DFT results

Formula, Space group, Functional, Result
Nd3 Te4, I-43d, r²SCAN+rVV10, root-mean-square displacement of Nd along one axis at 0 K 0.042 Å; root-mean-square displacement of Te along one axis at 0 K 0.039 Å
BaAuGa, P213, r2SCAN, root-mean-square displacement of Ba along one axis at 0 K 0.043 Å; root-mean-square displacement of Au along one axis at 0 K 0.038 Å; root-mean-square displacement of Ga along one axis at 0 K 0.047 Å
Se1 Te1 Zn2, R3m, r²SCAN+rVV10, root-mean-square displacement of Zn along one axis at 0 K 0.049 Å; root-mean-square displacement of Te along one axis at 0 K 0.039 Å; root-mean-square displacement of Se along one axis at 0 K 0.043 Å
Mg1 O6 Ta2, P4_2/mnm, r2SCAN, root-mean-square displacement of Mg along one axis at 0 K 0.050 Å; root-mean-square displacement of Ta along one axis at 0 K 0.030 Å; root-mean-square displacement of O along one axis at 0 K 0.053 Å
UPtGa, P-62m, r2SCAN, root-mean-square displacement of U along one axis at 0 K 0.030 Å; root-mean-square displacement of Pt along one axis at 0 K 0.032 Å; root-mean-square displacement of Ga along one axis at 0 K 0.042 Å
SrMnSeO6, P312, r²SCAN+U, root-mean-square displacement of Sr along one axis at 0 K 0.040 Å; root-mean-square displacement of Mn along one axis at 0 K 0.035 Å; root-mean-square displacement of Se along one axis at 0 K 0.032 Å; root-mean-square displacement of O along one axis at 0 K 0.054 Å
Sr2NbN3, C2/c, r2SCAN, root-mean-square displacement of Sr along one axis at 0 K 0.042 Å; root-mean-square displacement of Nb along one axis at 0 K 0.033 Å; root-mean-square displacement of N along one axis at 0 K 0.063 Å
CrHfNbO6, P42nm, r²SCAN+U, root-mean-square displacement of Cr along one axis at 0 K 0.036 Å; root-mean-square displacement of Hf along one axis at 0 K 0.030 Å; root-mean-square displacement of Nb along one axis at 0 K 0.032 Å; root-mean-square displacement of O along one axis at 0 K 0.053 Å